Simulation summary

ωB97M-V/SMD//B3LYP-D4 run on the fifth transition state in the aqueous cleavage of the Si-O bond of SiF3-OSi(OH)3 (a cluster model of SiO2) by OH⁻, 6 further explicit waters, etchant at 1 mol/L, associative path; at this point: H transfer finished: Wiberg bond index (WBI) for the Si-O bond to the departing group = 0.40, IAO charge on the central Si atom = 1.92 e, q_IAO(leaving O) = -0.93 e
ωB97M-V/SMD//B3LYP-D4 run on the intermediate in the aqueous cleavage of the Si-O bond of Si(CH3)(OH)2-OSi(OH)3 (a cluster model of a low-k organosilicate) by F⁻ with NH4⁺, 3 further explicit waters, etchant at 1 mol/L, its parts already together, associative path; at this point: adduct finished: Wiberg bond index (WBI) for the Si-O bond to the departing group = 0.55, IAO charge on the central Si atom = 1.82 e, q_IAO(leaving O) = -1.03 e, WBI(Si–F, new bond) = 0.44
ωB97M-V/SMD//B3LYP-D4 run on the third intermediate in the aqueous cleavage of the Si-O bond of SiF3-OSn(OH)3 (a cluster model of a silicate of Sn) by F⁻, 3 further explicit waters, etchant at 1 mol/L, associative path; at this point: adduct finished: Wiberg bond index (WBI) for the Si-O bond to the departing group = 0.48, IAO charge on the central Si atom = 1.99 e, q_IAO(leaving O) = -0.85 e
ωB97M-V/SMD//B3LYP-D4 run on the first transition state in the aqueous cleavage of the Si-O bond of Si(CF3)(OH)2-OSiH3 (a cluster model of a low-k film or a silane's monolayer) by acid hydrolysis with H3O⁺, 3 further explicit waters, etchant at 1 mol/L, associative path; at this point: Si-O forms finished: Wiberg bond index (WBI) for the Si-O bond to the departing group = 0.73, IAO charge on the central Si atom = 1.77 e, q_IAO(leaving O) = -1.01 e, Wiberg bond index of the forming Si–O bond = 0.20
ωB97M-V/SMD//B3LYP-D4 run on first intermediate in the aqueous cleavage of the Si-O bond of SiF3-OAl(OH)2(H2O) (a cluster model of a silicate of Al) by HF2⁻, 3 further explicit waters, etchant at 1 mol/L, associative path; at this point: adduct finished: Wiberg bond index (WBI) for the Si-O bond to the departing group = 0.77, IAO charge on the central Si atom = 2.04 e, q_IAO(leaving O) = -1.08 e
ωB97M-V/SMD//B3LYP-D4 run on first intermediate in the aqueous cleavage of the Si-O bond of Si(OH)F2-OH by H2F3⁻, 3 further explicit waters, etchant at 1 mol/L, associative path; at this point: adduct finished: Wiberg bond index (WBI) for the Si-O bond to the departing group = 0.68, IAO charge on the central Si atom = 2.01 e, q_IAO(leaving O) = -0.88 e
ωB97M-V/SMD//B3LYP-D4 run on fifth intermediate in the aqueous cleavage of the Si-O bond of Si(NH2)3-OSiH3 (a cluster model of silicon oxynitride) by H2PO4⁻, 3 further explicit waters, etchant at 1 mol/L, associative path; at this point: adduct finished: Wiberg bond index (WBI) for the Si-O bond to the departing group = 0.56, IAO charge on the central Si atom = 1.75 e, q_IAO(leaving O) = -1.04 e
ωB97M-V/SMD//B3LYP-D4 run on the second transition state in the aqueous cleavage of the Si-O bond of Si(OH)2F-OSiH3 (a cluster model of SiO2) by H3PO4, no further explicit waters, etchant at 1 mol/L, associative path; at this point: H transfer finished: Wiberg bond index (WBI) for the Si-O bond to the departing group = 0.47, IAO charge on the central Si atom = 1.93 e, q_IAO(leaving O) = -0.95 e
ωB97M-V/SMD//B3LYP-D4 run on second intermediate of Si-O bond breaking in the aqueous etching of SiO2 by HF (modeled with the Si(OH)F2-OSiH3 cluster), no further explicit waters, etchant at 1 mol/L, associative path; at this point: adduct finished: Wiberg bond index (WBI) for the Si-O bond to the departing group = 0.34, IAO charge on the central Si atom = 2.06 e, q_IAO(leaving O) = -0.81 e
ωB97M-V/SMD//B3LYP-D4 run on third intermediate in the aqueous cleavage of the Si-O bond of SiF-O at a corner of the cube Si8O12, whose other corners bear H (a cluster model of SiO2) by HF2⁻, 3 further explicit waters, etchant at 1 mol/L, associative path; at this point: adduct finished: Wiberg bond index (WBI) for the Si-O bond to the departing group = 0.33, IAO charge on the central Si atom = 1.94 e, q_IAO(leaving O) = -0.84 e
ωB97M-V/SMD//B3LYP-D4 run on first intermediate in the aqueous cleavage of the Si-O bond of Si(OSiH3)2(OH)-OH (a cluster model of SiO2) by HF with H3PO4, 3 further explicit waters, etchant at 1 mol/L, its parts already together, associative path; at this point: adduct finished: Wiberg bond index (WBI) for the Si-O bond to the departing group = 0.66, IAO charge on the central Si atom = 1.90 e, q_IAO(leaving O) = -0.85 e, WBI(Si–F, new bond) = 0.47
ωB97M-V/SMD//B3LYP-D4 run on intermediate in the aqueous cleavage of the Si-O bond of SiF3-OSO2OH (a cluster model of SiO2 in sulfuric acid) by HF, 3 further explicit waters, etchant at 1 mol/L, associative path; at this point: adduct finished: Wiberg bond index (WBI) for the Si-O bond to the departing group = 0.47